Compound  Space group  System  Method  Remark  Result
Lu-substituted polar orthorhombic HfO2 with Lu on 6.25% of cation sites and 1.56% of the O sites vacant to compensate it  -  (111) thin film, in-plane biaxial strain -2%, one Hf30Lu2O63 quasirandom supercell, homogeneous ferroelectric switching with the path passing through the tetragonal polymorph  r2SCAN+rVV10  -  mean travel of the anions relative to the cations 0.561 Å; effective charge of an anion over its travel -1.95 e
baddeleyite-type hafnium oxide  -  copper-indium pair (Cu_i–In_Hf), charge +1, spin 1/2, about C1 symmetry, nucleus: O with 1 Cu at 1.90 Å, 2 Hf at 2.09 to 2.17 Å and 1 In at 2.25 Å, 1.9 Å from the atom with the most spin  PBEsol on HSE06 geometries  -  isotropic ¹⁷O hyperfine coupling a -27.6 MHz; axial ¹⁷O hyperfine coupling b (A∥ = a + 2b) -19.2 MHz; quadrupole coupling eQVzz/h of ¹⁷O -3.54 MHz; net spin on the atom (in its Voronoi cell) 0.115 electrons
SiIOH(ads) → OH(ads) + SiI(ads) on Mo5Si3(110) with Si termination  -  -  rev-vdW-DF2  the barrier may be too low, as DFT didn't follow the whole path  O-Si distance in the transition state (breaking bond) 2.74 Å; magnitude of the transition state's imaginary frequency (rigid slab) 16 cm-1; net Bader charge on the adsorbate in the transition state -0.82 e; zero-point correction to the forward barrier -0.02 eV
isolated Pt atom adsorbed on the basal plane of single-layer 1T-HfSe2  -  -  r2SCAN+rVV10  -  distance to the nearest Se atom (at its lowest site) 2.44 Å; height above the clean surface's outermost atom (at its lowest site) 0.38 Å; Bader charge (at its lowest site) -0.47 e; magnitude of its Hirshfeld spin moment (at its lowest site) 0.00 μB
α-quartz silica  -  hydrogen-phosphorus pair (H_i–P_Si), spin-polarized, total moment 0 μB at charge state 0 and 1 μB at charge state -1  DD-r2SCAN  one charge is never the lowest (negative U); from an extrapolated curve; such values missed their lab check  relaxation energy (charge -1, from the geometry of charge 0) 4.17 eV
diamond cubic Si  Fd-3m  Zn on Si's site next to Zn on Si's site, net spin 1 μB at charge -1 and 0 μB at charge -2  r2SCAN + one-dimensional multiphonon theory with HSE06 coupling  depends on the cell's size; from an extrapolated curve; other routes probably dominate; such values missed their lab check badly, and real capture can be far faster  direct multiphonon capture cross-section at 300 K (electron capture at charge -1) 3.6e-22 cm²
amorphous Si3N4 slab terminated by NH2 (4.3 nm⁻²) and NH (4.3 nm⁻²)  -  C atom (in a molecule with no bond to the surface; bonded to 3 H and Si; one of 2 alike) of intact adsorbed SiMe2(NMe2)2, 0.86 nm⁻² coverage  r2SCAN+rVV10  one small patch, and a learned potential made the glass; the surface is metastable, as it has a lower form  bond length C-H 1.09 Å; bond length C-Si 1.87 Å; height above the adsorbate-free surface's top heavy atom 4.0 Å
N2H4* → NH2NH* + H* on acac-precovered Ru(10-15) (1.8 acac/nm²)  -  1.69 nm² cell, acac: acetylacetonate  optB88-vdW//rev-vdW-DF2  the same calculation in rev-vdW-DF2 missed its lab check on clean surfaces' barriers  activation barrier from the adsorbed reactant 0.94 eV; reverse activation barrier from the separately adsorbed products 1.00 eV
a-Ga-Zn-O (cation ratio Ga:Zn = 2:1)  -  O atom (neighbours Ga at 1.85 Å (which has 4 O), Ga at 1.93 Å (3 O), Zn at 2.08 Å (4 O); 3.7 Å from the defect) at an O vacancy holding one H (charge -1; as H on metal; the missing O was bonded to 2 Ga and 1 Zn; nearest metals Ga at 1.8 Å, Ga at 1.9 Å, Ga at 3.1 Å, Ga at 3.1 Å and Zn at 3.3 Å)  r2SCAN ΔSCF  not checked against measurements; a learned potential made the glass; metals trap two of the electrons; without the cell's charged background, about 0.2 eV higher per unit of positive charge  core-level O 1s binding-energy shift (relative to its element's mean in the defect-free film) 0.02 eV
elementary step cyclo[CCHCHCHCH]* → cyclo[CCCHCHCH]* + H* on η2-phase CuAl(001) with mixed Al/Cu termination (lattice setting b < c < a)  -  -  rev-vdW-DF2  this method missed its lab check  activation barrier from the adsorbed reactant 1.75 eV
N2H4 on the clean bixbyite In2O3(111) surface  -  adsorbed as the whole molecule, 0.56 per square nanometre  r2SCAN+rVV10  -  adsorption energy (negative if bound) -1.58 eV
stepped Cu(100) with a single Cu adatom and a close-packed step having Co at every second edge position  -  -  transition-state theory on r2SCAN+rVV10 with PBEsol's prefactor  this method missed its lab check on barriers; the added element's arrangement is assumed  rate per path of hopping along the step's foot (25 °C) 2.7e+06 s⁻¹; rate per path of hopping along the step's foot (100 °C) 4.6e+07 s⁻¹; rate per path of hopping along the step's foot (400 °C) 7e+09 s⁻¹